First-principles data

At the r²SCAN+rVV10 level, the band of the Si-Cl stretch of Cl bonded to Si (one mode per cell) at the reacting site after the step HfCl4 → HfCl3* + Cl* on unpassivated Si(100) reconstructed into asymmetric dimers with p(2×2) periodicity (1.2 nm² supercell) (remark: the product may have lower forms) shows an average bond length for the stretching mode of 2.074 angstrom and an interatomic force constant along the bond axis, from the Cartesian Hessian of 13.7 eV/Å².
According to GGA-PBEsol, the band of the symmetric N-H stretch of NH2 bonded to Si (one mode per cell) at the reacting site before the step N-H* + N-Hf(NH2)3* → (N)2Hf(NH2)2* + NH3 (earlier: HfCl4 binds at N-H and loses Cl as HCl, then NH3 replaces the grafted group's Cl with NH2, releasing HCl (three times)) on β-Si3N4(0001) with 6.0 NH2/nm² and 6.0 NH/nm² (1.5 nm² supercell) has an average bond length for the stretching mode of 1.025 angstrom.
At the r²SCAN+rVV10 level, the band of the O-H stretch of hydrogen-bonded OH bonded to Si (the 3rd highest in wavenumber of 3 such; one mode per cell) at the reacting site after the step O-H* + SiMe3(OEt) → O-SiMe2(OEt)* + CH4 on amorphous SiO2 with 4.1 OH per nm² (1.5 nm² cell) (remark: one small patch, and a learned potential made the glass; the product may have lower forms) shows an average bond length for the stretching mode of 0.989 angstrom, an interatomic force constant along the bond axis, from the Cartesian Hessian of 36.8 eV/Å² and a H···O hydrogen bond distance of 1.69 angstrom.
According to rev-vdW-DF2, the band of the antisymmetric C-H stretch of CH3 bonded to three Mo (one mode per cell) at the reacting site after the step Pt(MeCp)Me3 → Pt(MeCp)Me2* + Me* on clean Mo(110) surface (1.1 nm² supercell) (remark: other bonds also changed, which the equation doesn't show; the product may have lower forms) has an average bond length for the stretching mode of 1.137 angstrom.